Computed values

HfF4(-111) facet, ligand transfer F* + AlCl(CH3)2 → Cl* + AlF(CH3)2, which hands Cl to a top Hf atom (originally bonded to 6 F), simulation cell with a 1.78 nm² cross-section parallel to the surface by r2SCAN+rVV10 -> net Bader charge on the reacting Hf atom at the saddle point 2.85 e, net Bader charge on the reacting F atom at the saddle point -0.84 e, net Bader charge on the reacting Al atom at the saddle point 2.43 e, net Bader charge on the reacting Cl atom at the saddle point -0.68 e